rev-vdW-DF2 gives hexagonal TaSnSe₂ (P6₃/mmc, hexagonal) a density of electronic states g(E) within roughly 0.2 eV on either side of the Fermi level of 0.398 states/eV per atom.
rMS-RPBEl predicts that tetragonal Rh₃Co₅ (I4̄m2, tetragonal) (with the lattice vectors of Rh₃Ir₅) has a density of electronic states g(E) within roughly 0.2 eV on either side of the Fermi level of 0.954 states/eV per atom, a spin polarization near the Fermi level of -42.60 % and a highest spin magnetic moment among all atomic sites of 2.183 μ_B.
rVV10 gives orthorhombic CrFeH (Pmma, orthorhombic) a density of electronic states g(E) within roughly 0.2 eV on either side of the Fermi level of 0.780 states/eV per atom.
TPSS gives TaCu5 (P-62m) a density of electronic states g(E) within roughly 0.2 eV on either side of the Fermi level of 0.443 states/eV per atom.